Simulation summary

Task: estimate the HSE06 on r²SCAN+rVV10 geometries result for a free-standing (001) film of 8 cation layers cut from tetragonal (P42/nmc) ZrO2 (indexed on a 3.6 × 3.6 × 5.2 Å cell, in-plane lattice relaxed, with areas as cut, bare) (remark: not checked against measurements; the film left that phase as it relaxed, and what it became depends on the search; the k-mesh can miss a band edge).
Answer: ionisation energy (mean of both faces) 9.02 eV, electron affinity (mean of both faces) 3.51 eV and calculated band gap (counting any surface states) 5.51 eV

Task: estimate the one-shot HSE06 on r²SCAN+rVV10 orbitals and geometries result for a slab model of the monoclinic Hf0.5Zr0.5O2 (-111) surface (P21/c, free-standing, 5 cation layers) (Hf and Zr in alternate planes, at +3% biaxial strain, bare) (remark: this method missed its lab check; the k-mesh can miss a band edge).
Answer: ionisation energy (from the bulk band edge, mean of both faces) 7.75 eV

Q: What does r²SCAN+rVV10 give for a slab model of the monoclinic HfO2 (001) surface (P21/c, free-standing, 6 cation layers) (with 1 × (3 O replaced by 2 N) on each face per 26 Å² cell) (remark: not checked against measurements; the k-mesh can miss a band edge)?
A: The ionisation energy (mean of both faces) is 6.87 eV, the electron affinity (mean of both faces) is 3.22 eV and the calculated band gap (counting any surface states) is 3.65 eV.